{"compound": "Y3In5", "space_group": "Cmcm", "method": "DFT-PBEsol", "logarithmic mean energy of the phonons that couple [meV]": 10.4, "product of λ and the phonons' mean square energy [meV²]": 60}
{"compound": "Lu₄Ba₃O₉", "space_group": "R3", "method": "r2SCAN+rVV10, for one domain at 0 K", "size of the longitudinal piezoelectric coefficient d along c [pC/N]": 1.6}
{"compound": "In₂RbAs₂", "space_group": "P6₃/mmc", "method": "r2SCAN+rVV10", "shear modulus [GPa]": 19, "Young's modulus [GPa]": 48}
{"compound": "NaPrZn7Al", "space_group": "Pmm2", "method": "DFT (r2SCAN)", "density [g/cm³]": 5.73, "energy above competing phases [meV/atom]": 104, "states at Fermi level [per eV per atom]": 0.46}
{"compound": "FeHo₃O₆", "space_group": "R3̄", "method": "DFT (r2SCAN)", "remark": "4f moments left out", "largest atomic moment [μB]": 3.99, "magnetisation [T]": 0.00, "lead of parallel spins over the best other order [meV per magnetic atom]": -7}
{"compound": "SnAlGaTe", "space_group": "Cc", "method": "perturbation theory (r2SCAN)", "electronic permittivity, as AMSET was given it": 13.2}
{"compound": "AlIn₃O₆", "space_group": "Ia3̄", "method": "hybrid DFT (HSE06)", "formation energy [eV per atom]": -1.9}
{"compound": "NaC₁₀NF₁₄", "space_group": "P1̄", "method": "DFT (r2SCAN)", "formation energy [eV per atom]": -1.2}